Calculated properties

CrNi4 (space group I4/m) | DFT (r2SCAN) | shear modulus 101 GPa | Young's modulus (Y) 260 GPa | Poisson's ratio 0.28 | mass per unit volume 8.81 g/cm³ | bulk modulus under hydrostatic loading 200 GPa | universal elastic anisotropy index 0.99
Sr₃AlAs₃ (space group Pnma, no. 62) | r²SCAN+rVV10 | average electron effective mass 0.37 m_0
Ag2BiSbSe4 (space group I-4m2) | DFT (r2SCAN) | DOS-weighted average of E − E_F over occupied Sb 5s states -9.02 eV | 5p-projected electron count per Sb site in the occupied bands 2.5 | 4p-projected electron count per Se site in the occupied bands 4.6 | DOS-weighted average of E − E_F over occupied Se 4p states -3.21 eV
Ag8SF6 (space group R-3) | DFT (r2SCAN) | 15 component of the elastic stiffness tensor in Voigt notation -3.3 GPa
Ti₄N (space group Cmmm, no. 65) | DFT (r2SCAN) | mean atoms-in-molecules (AIM) charge on Ti 0.50 e | mean atoms-in-molecules (AIM) charge on N -1.99 e
CoTiTeO₆ (space group P3̄1c, no. 163) | r²SCAN+U | 5p-projected electron count per Te site in the occupied bands 1.2 | Te 5p-band center vs. VBM (occupied states) -5.66 eV | 2p-projected electron count per O site in the occupied bands 5.0 | O 2p-band center vs. VBM (occupied states) -2.75 eV
TiMnGa₅ (space group P4/mmm, no. 123) | DFT (r2SCAN) | largest sphere-integrated spin magnetic moment 2.73 μ_B
Sn₄As₂P (space group I4̄2m, no. 121) | r²SCAN+rVV10 | electric field gradient V_zz at P -3.61 ×10²¹ V/m² | quadrupole asymmetry parameter for phosphorus 0.00